Simulation summary

* GaAlSb2 in Pmc21: PBE+D3(BJ) (remark: doubtful: it includes the strain energy of another functional's geometry) energy of formation -0.07 eV/atom
* K$_2$SnCSiO$_7$ in P2$_1$/m: GGA-PBEsol calculated smallest direct gap 3.320 eV
* Cr3Ge in Pm-3n, -3% uniaxial strain along [110], other dimensions held: r²SCAN density of states within about 0.2 eV of the Fermi level 0.686 states/eV per atom, energy relative to the unstrained cell 15.63 meV/atom, uniaxial stress, positive in tension -14.81 GPa
* CaCu5-type SrCu$_5$: r²SCAN (remark: without LO-TO splitting) top optical phonon 247 cm-1
* Cd$_2$SnZnO$_4$ in Amm2: GGA-PBEsol (remark: doubtful: the gap is so narrow that the bands may be inverted) mean electron mass 0.60 m_e
* AlS in I4/mcm, pressure: 2 GPa: MACE-MPA-0 (machine-learned potential) volume 20.4 Å³/atom
* L10 AuCu, -0.5% isotropic strain within the (001) plane: GGA-PBEsol (remark: without LO-TO splitting) top optical phonon 203 cm-1
* Ag2Ni3SbO8 in R-3m, at 8 GPa: DFT-LDA density of states within about 0.4 eV of the Fermi level 0.444 states/eV per atom, spin polarisation near the Fermi level 65.65 %, largest spin moment on one atom 0.730 μB
* CoAl3 in P4/mmm: MACE-MPA-0 (machine-learned potential) volume 14.0 Å³/atom
* In$_3$GaS$_4$ in Pm: r2SCAN+D3(BJ) volume 25.0 Å³/atom
* Ba$_7$CaSn$_8$O$_{24}$ in Pm$\bar{3}$m: rigid-ion Morse (force field) volume 13.9 Å³/atom
* MoO$_3$, ultrathin sheet: r2SCAN+rVV10 ionization energy 8.90 eV